{"formula": "(10-10) slab in vacuum with 6 cation layers cleaved from bulk wurtzite GaN (space group P6_3mc)", "case": "2×1 supercell, 2 H2O adsorbed on each surface per 33 Å² cell", "xc": "r2SCAN+rVV10", "remark": "not checked against measurements", "excess energy over bulk wurtzite (space group P63mc) and isolated H2O at 0 K [meV per cation]": -73.2}